Computed values

compound & symmetry & case & functional & remark & ¹¹⁵In isotropic hyperfine constant [MHz] & anisotropic ¹¹⁵In hyperfine interaction constant b (A∥ = a + 2b) [MHz] \\
\hline
monoclinic InGaZnO4 & P2/m & point defect Re_Ga, Ga and Zn ordered in rows, charge +1, spin 3/2, about C1 symmetry, nucleus: In with 6 O at 2.13 to 2.25 Å, 3.7 Å from the atom with the most spin & PBEsol on HSE06 geometries & the isotropic part lacks core polarization & 60.1 & 1.73 \\
bixbyite In2O3 & Ia-3 & Mg on In's site next to Zn on In's site, charge -1, spin 1/2, on the In site with 6 O at a mean 2.18 Å and the In site with 6 O at a mean 2.19 Å, about C1 symmetry, nucleus: In with 6 O at 2.13 to 2.25 Å, 4.8 Å from the atom with the most spin & r²SCAN on HSE06 geometries & this charge is never the stable one; the isotropic part lacks core polarization & -33.0 & 1.70 \\
zinc-blende InP & F-43m & Ge on P's site, charge 0, spin 1/2, about C1 symmetry, nucleus: In with 3 P at 2.54 to 2.57 Å and 1 Ge at 2.70 Å, 2.7 Å from the atom with the most spin & HSE & sensitive to the k-mesh; the isotropic part lacks core polarization & 41.8 & 68.5 \\
monoclinic HfO2 & P2_1/c & Si_Hf–In_Hf center, charge 0, spin 1/2, about C1 symmetry, nucleus: In with 6 O at 2.09 to 2.32 Å, part of the defect, 2.95 Å from the atom with the most spin & r²SCAN on HSE06 geometries & a lower, rearranged state exists; the isotropic part lacks core polarization & -12.5 & 1.12 \\
rutile SnO2 & - & In_Sn–In_Sn center, charge 0, spin 1, about Cs symmetry, nucleus: In with 6 O at 2.07 to 2.30 Å, part of the defect, 2.25 Å from the atom with the most spin & r²SCAN on HSE06 geometries & the isotropic part lacks core polarization & -52.8 & -1.05 \\